First-principles data

crystal	symmetry	method	result
YBiXe2F6	Fm-3m	HSE06 hybrid DFT	calculated smallest direct band-gap energy Eg,dir 6.12 eV
Na2TiS3	C2/m	r2SCAN+rVV10	volumetric mass density 2.74 g/cc; energy relative to competing phases -45 meV atom⁻¹; crystal binding energy relative to isolated atoms 4.25 eV per atom